First-principles data

Crystal; Space group; Method; Bulk resistivity times mean free path along the axis where the product is largest [×10⁻¹⁶ Ω m²]
Sc8C3S4F; R-3m; r2SCAN; 26.2